Simulation summary

an N vacancy near the interface of SiO2 on GaN(1-100), 1.8 Å into the GaN from interface 2, at a site bonded to 4 Ga; HISS (remark: one site in one model; one charge is only metastable; not converged with the cell's size; the same calculation in HSE06 missed its lab check); Fermi level position above the GaN VBM where the stable charge state changes between -1 and -2: 5.38 eV; Fermi level position above the GaN VBM where the stable charge state changes between -2 and -3: 5.10 eV
N DB with three Ga back bonds near the Al2O3/(0001) GaN interface, 1.3 Å into the GaN from interface 2, the N face, (000-1), of GaN against Al2O3; r²SCAN (remark: one site in one model; the same calculation in HSE06 failed its lab check on Si and SiC); Fermi level position above the GaN VBM where the stable charge state changes between 0 and -1: 0.83 eV
interstitial H near the interface of pseudomorphic Al0.25Ga0.75N on GaN(0001), 5.2 Å into the Al0.25Ga0.75N from interface 2, the N face, (000-1), of GaN against Al0.25Ga0.75N, bonded to 1 Ga + 1 N at charge +1, bonded to 3 Ga at charge -1; HSE06 (remark: one site in one model; one charge is only metastable; this method missed its lab check); Fermi level position above the GaN VBM where the stable charge state changes between +1 and 0: 3.61 eV; depth of the (+1/0) level below the GaN conduction band minimum: -0.40 eV; Fermi level position above the Al0.25Ga0.75N VBM where the stable charge state changes between +1 and 0: 3.87 eV; depth of the (+1/0) level below the Al0.25Ga0.75N conduction band minimum: -0.16 eV